DFT results

With r²SCAN, we obtain for a (112̄0)-oriented Hf2 Ta1 W3 surface in P3̄m1 an E_surf of 2.53 J m-2.
Experiment gives Cr (bcc, Im-3m) a mean surface energy of 2.2 J/m². Calculations on the (211) surface of Cr in Im-3m with r²SCAN yield an E_surf of 2.94 J m-2.
With r2SCAN+rVV10, we obtain for the (001) surface of PbCdI4 in P21/c an E_surf of 0.17 J m-2.
Calculations on a (101̄4)-oriented La1 Na1 O6 Ti2 surface in R32 with r²SCAN yield an E_surf of 1.08 J m-2.
Calculations on a (101̄4)-oriented Cs1 Sc3 Te4 surface in R3̄m with r²SCAN yield an E_surf of 0.41 J m-2.
With r²SCAN, we obtain for a (211)-oriented Fe2 Ni1 O4 surface in P4₁22 (remark: may be polar) an E_surf of 1.51 J m-2.
With r²SCAN, we obtain for a (0001)-oriented Al2 Ir1 Ta3 surface in P6/mmm an E_surf of 2.53 J m-2.
With r²SCAN, we obtain for a (210)-oriented Fe2 Ga1 surface in Pnma an E_surf of 1.77 J m-2.
Calculations on a (133̄)-oriented Mg1 Te3 Zn2 surface in Cc with r²SCAN yield an E_surf of 0.33 J m-2.
With r2SCAN+rVV10, we obtain for a (001)-oriented Pb2 Sn7 Te10 surface in P4/mmm an E_surf of 0.25 J m-2.
Calculations on a (202̄3)-oriented B4 Os3 surface in P6₃/mmc with r²SCAN yield an E_surf of 3.13 J m-2.
With r²SCAN, we obtain for a (100)-oriented Ir1 Mg2 O8 Sb1 Sn1 surface in C2 an E_surf of 0.76 J m-2.
Calculations on a (101̄3)-oriented Al1 Hf2 W3 surface in P6₃/mmc with r²SCAN yield an E_surf of 2.72 J m-2.
Calculations on a (100)-oriented Cs1 N5 Zr4 surface in Cmmm with r2SCAN+rVV10 yield an E_surf of 1.24 J m-2.
Calculations on the (10-12) surface of Hf4Ge2N3 in P-3m1 with r²SCAN yield an E_surf of 1.60 J m-2.
Calculations on a (213)-oriented In1 O6 Ta1 Tl1 W1 surface in Imma with r²SCAN yield an E_surf of 0.79 J m-2.
Calculations on a (112̄0)-oriented B2 Mg1 Ni3 surface in P6₂22 (no spin) with r²SCAN yield an E_surf of 2.37 J m-2.
Calculations on a (013)-oriented ordered Ge₀.₅Si₀.₅ surface in Pnma with r2SCAN+rVV10 yield an E_surf of 1.37 J m-2.
With r²SCAN, we obtain for a (101̄2)-oriented S8 V5 surface in P6₃/mmc an E_surf of 0.85 J m-2.
Calculations on a (011)-oriented orthorhombic langbeinite-type K₂Ca₂(SO₄)₃ surface with r²SCAN (remark: perhaps lowered by a distortion) yield an E_surf of 0.61 J m-2.
Calculations on a (001)-oriented O6 Rh3 Y1 surface in P2₁2₁2₁ with r²SCAN yield an E_surf of 1.73 J m-2.
With r2SCAN+rVV10, we obtain for the (001) surface of Cs12Ag5BiCuV5Te24 in P1 an E_surf of 0.18 J m-2.
Calculations on the (01-12) surface of Fe8Ga in P-3m1 with r²SCAN yield an E_surf of 2.36 J m-2.
With r2SCAN+rVV10, we obtain for a (101)-oriented Ag1 Cd1 Te2 Tl1 surface in Pnma an E_surf of 0.37 J m-2.